Co₂YP₂ (space group P3̄m1, #164) was studied in HISS, where its DOS near EF (about ±0.4 eV) equals 0.394 states/eV per atom. In5SnSe6 (space group P-1) (close pair) was studied in PET-OMAD-S (machine-learned potential), where its binding energy Eb of the defect pair (negative for attraction) equals -0.039 eV. Within DFT (PBEsol), NiCo₃Ca₄O₄ (space group Fmmm, #69) is found to have a mean atomic volume of 14.1 Å³/atom. Within DFT (PBEsol), Sc₅RbSe₈ (space group C2/m, #12) (remark: doubtful) is found to have an effective mass of electrons of 0.73 m_e.